Simulation summary

At the optB86b-vdW level, tetragonal Ta2MnAu9 intermetallic in #123 shows a DOS within ~0.4 eV of EF of 1.136 states/eV per atom, a spin polarization around the Fermi energy of -16.56 % and a maximum site-projected spin moment of 4.058 μB.

According to MS-B86bl, monoclinic ordered NbSe0.5S0.5 in #8 ((001)-plane biaxial strain: +2%, cell clamped out of plane) has a DOS within ~0.4 eV of EF of 0.669 states/eV per atom.

According to DFT (PBEsol), In8AlGaP6Bi4 in C2 (on the lattice of In8AlGaP6Sb4) has a DOS within ~0.4 eV of EF of 0.089 states/eV per atom.

At the HSE06 hybrid DFT level, orthorhombic Ag2CuSbSe4 in #42 shows a DOS within ~0.4 eV of EF of 0.138 states/eV per atom.

According to DFT (PBEsol), monoclinic ordered AgSnSi0.5Ge0.5Se4 in #5 ((010) biaxial strain, ε = -2%) has a DOS within ~0.4 eV of EF of 0.359 states/eV per atom, an energy difference ΔE with respect to the unstrained lattice of 0.918 meV per atom and an average in-plane stress (tensile positive) of -0.279 GPa.

According to HSE06+D3(BJ), trigonal ordered TaMoS3.5Te0.5 in #156 (+1% uniaxial deformation along [1-100]) has a DOS within ~0.4 eV of EF of 0.284 states/eV per atom.

According to DFT (PBEsol), tetragonal Y4RuNi3 intermetallic in #139 ((001) biaxial strain, ε = -1.5%) has a DOS within ~0.4 eV of EF of 0.591 states/eV per atom, an energy difference ΔE with respect to the unstrained lattice of 4.487 meV per atom and an average in-plane stress (tensile positive) of -2.543 GPa.

At the r2SCAN meta-GGA level, cubic vanadium iron rhodium silicide V4Fe7RhSi4 in #215 (remark: doubtful) shows a DOS within ~0.4 eV of EF of 0.673 states/eV per atom, a spin polarization around the Fermi energy of 51.22 % and a maximum site-projected spin moment of 1.160 μB.

At the r2SCAN+D3(BJ) level, trigonal TaPt3S3Se5 in #156 shows a DOS within ~0.4 eV of EF of 0.302 states/eV per atom, a VRH shear modulus G of 28.45 GPa, a VRH Young's modulus of 70.51 GPa, an elastic stiffness coefficient c11 of 164.3 GPa, an elastic stiffness coefficient c12 of 49.22 GPa and an elastic stiffness coefficient c13 of 23.19 GPa.

According to SOGGA, tetragonal MnFe5Ni2 intermetallic in #139 has a DOS within ~0.4 eV of EF of 1.264 states/eV per atom, a spin polarization around the Fermi energy of -30.96 % and a maximum site-projected spin moment of 2.642 μB.

According to DFT (PBEsol), trigonal tantalum tungsten molybdenum sulfide TaWMo2S8 in #156 has a DOS within ~0.4 eV of EF of 0.180 states/eV per atom.

According to OFR2, monoclinic lead tin copper selenide PbSnCuSe3 in #11 has a DOS within ~0.4 eV of EF of 0.398 states/eV per atom.